First-principles data

1. Al6Au3Co(11-20) surface [P3m1], 8.5 Å thin film: HSE calculated band gap 0.00 eV
2. CoPtNi3Al5 [P4mm], Ga substituting for Al (site 5 of 5), 1 in 20: r²SCAN+rVV10 substitution energy 0.58 eV
3. ordered Ni5Al0.5In2.5 [Immm]: r²SCAN calculated band gap 0.00 eV
4. Zn3HgCd2S6 [P3m1], neutral Li interstitial defect (Li_i), 36-atom supercell, referenced to the pure elements: MACE-MPA-0+D3(BJ) (machine-learned potential) formation energy -0.86 eV
5. VTaHfC2(11-20) surface [R3m], 4.7 Å thin film: r²SCAN density of states within about 0.2 eV of the Fermi level 0.537 states/eV per atom
6. Zn2Cd3S3Te2 [I-4m2], neutral Zn vacancy (V_Zn), 30-atom supercell, referenced to the pure elements: HSE (remark: doubtful: it includes the strain energy of another functional's geometry) formation energy 3.51 eV
7. VFrTe2(0 0 1) surface [C2/c], 8.5 Å thin film: GGA-PBEsol work function 3.86 eV
8. TaPt8 [I4/mmm], (001) surface, 7.8 Å film: HISS work function 5.34 eV
9. scheelite-type MoSrO4, Al dopant on a Mo site (Al_Mo), on 1 of 4 sublattice sites: r²SCAN calculated widest gap near the Fermi level 2.530 eV, calculated gap between filled and empty levels 0.490 eV
10. Zn2CuTa [Cmmm]: HSE12s+SOC volume 14.6 Å³/atom
11. Zn2Pt3(1 1 0) surface [P4/mmm], 7.9 Å thin film: r²SCAN calculated band gap 0.00 eV
12. Ti2Hf2GeSi7 [C2], neutral Si vacancy (V_Si) (next to 1 Ge, 3 Hf, 4 Si and 2 Ti), 24 atoms per supercell: r²SCAN density of states within about 0.4 eV of the Fermi level 0.431 states/eV per atom
13. YNi2Cu [R-3m]: HSE density of states within about 0.2 eV of the Fermi level 0.337 states/eV per atom, mean Fermi velocity 6.574 10⁵ m/s
14. CaTiSb2 [R3m], (11-20) surface, 4.0 Å film: r²SCAN ionization potential 4.58 eV
15. SnVTi2 [P4/mmm]: HSE (remark: doubtful: it includes the strain energy of another functional's geometry) formation energy -0.27 eV/atom
16. Ge2BiGaTe5 [R3m], neutral Ge on the Bi site (Ge_Bi), 36 atoms per supercell: r²SCAN+rVV10 mean outward shift of the defect site's first shell of neighbours -0.080 Å, largest shift of a host atom 0.192 Å